compound	case	functional	remark	result
α-cristobalite SiO2(101) with 4.9 single silanols per nm²	reaction O-SiMe2(NMe2)* + H2O → O-SiMe(NMe2)(OH)* + CH4 (co-reactant's ligand exchange; following O-H* + SiMe2(NMe2)2 → O-SiMe2(NMe2)* + HNMe2; the grafted Si is bonded to one O of the surface), 1.63 nm² cell	r2SCAN+rVV10	this method missed its lab check on barriers; a higher saddle may lie on the way	activation barrier (from the adsorbed state) 2.34 eV; transition-state energy (relative to the separated reactants) 1.59 eV; reverse barrier (from the adsorbed products) 2.85 eV
Si(110) surface with all other surface sites capped by H	reaction Si2H5* → SiH* + SiH4(g) (elimination from an adsorbed fragment; the group's SiH3 leaves with one of its own H atoms) at two bonded surface atoms (Ge-Si2H5 and Ge-H), in-plane supercell area 1.25 nm²	RPBE//r2SCAN+rVV10	not checked against measurements; no saddle was found	activation barrier 1.59 eV
hydrogen-passivated (2×1) reconstruction of the silicon (001) surface, outside the reaction site	reaction SiH2* → Si* + H2(g) (elimination from an adsorbed fragment; the group's H leaves with one of its own H atoms) bridging the two atoms of one dimer (Si and Si), in-plane supercell area 2.36 nm²	r2SCAN+rVV10	not checked against measurements; a higher saddle may lie on the way	activation barrier 1.91 eV; reverse barrier (from an intermediate) 1.19 eV
a-Al2O3 (7.2 OH/nm²)	reaction C3H9OSi* + H* → C3H10OSi at a full inhibitor layer of (diethylamino)trimethylsilane (bound by SiMe3(NEt2) + H* → SiC3H9* + C4H11N; 2.7 per nm²), in-plane cell area 1.11 nm²	ωB97M-V//r2SCAN+rVV10	r2SCAN+rVV10 missed its lab check on layers' densities and losses; one patch of a glass that a learned potential made; the slab has a lower form	activation barrier 0.55 eV; reaction energy (to the adsorbed products) 0.30 eV; reaction energy (to the separated products) 1.49 eV; desorption energy of the gaseous product 1.19 eV
amorphous Si3N4 with 4.3 NH2 and 4.3 NH per nm²	reaction butanal → C4H8O* (in which the surface's Si-N bond parts), 1.16 nm² cell	HSE06-D3(BJ)//r2SCAN+rVV10	r2SCAN+rVV10 missed its lab check on barriers; its edge-sharing tetrahedra may be unusually reactive; one patch of a glass that a learned potential made; the slab has a lower form	activation barrier (from the adsorbed state) 0.79 eV; transition-state energy (relative to the separated reactants) 0.05 eV
clean Co(0001)	reaction butanal → C4H7O* + H* (by C-H scission), in-plane cell area 0.84 nm²	RPBE//r2SCAN+rVV10	r2SCAN+rVV10 missed its lab check on barriers	activation barrier (from the adsorbed state) 0.33 eV; transition-state energy (relative to the separated reactants) 0.43 eV
clean Cu(111)	reaction HexSH → SH* + C6H13* (HexSH = hexanethiol), in-plane cell area 0.88 nm²	r2SCAN+rVV10	this method missed its lab check on barriers; crowded by its periodic images	activation barrier (from the adsorbed state) 0.94 eV; transition-state energy (relative to the separated reactants) -0.45 eV
Ge(100)-(2×1), with one H on each dimer atom	etch step (*Ge)GeH3 + H(g) → *Ge• + GeH4(g) (H• breaking the last Ge-Ge back bond; once the site has reacted with 2 H2), 1.28 nm² cell	r2SCAN+rVV10	this method missed its lab check on barriers; no saddle was found; semilocal DFT tends to lower or remove radicals' barriers	activation barrier (from the start of the path) 0.00 eV; overall barrier (largest rise from any state to a later one, desorption included) 0.26 eV
H-saturated 4H-SiC(0001) with single-bilayer steps	reaction NH2(g) + H* → NH3(g) (abstraction by a radical) at a surface C atom at a step's edge, in-plane supercell area 2.62 nm²	rev-vdW-DF2//r2SCAN+rVV10	r2SCAN+rVV10 missed its lab check on barriers	activation barrier (from the adsorbed state) 0.10 eV; transition-state energy (relative to the separated reactants) -0.11 eV; reverse barrier (from the adsorbed products) 0.62 eV; overall barrier (largest rise from any state to a later one, desorption included) 0.24 eV
clean Ru(0001)	reaction Ru(EtCp)2 → C14H17Ru* + H* (dissociative adsorption), in-plane supercell area 1.01 nm²	rev-vdW-DF2//r2SCAN+rVV10	r2SCAN+rVV10 missed its lab check on barriers; crowded by its periodic images	activation barrier (from the adsorbed state) 0.89 eV; transition-state energy (relative to the separated reactants) -0.49 eV; reverse barrier 0.73 eV; overall barrier (largest rise from any state to a later one) 0.89 eV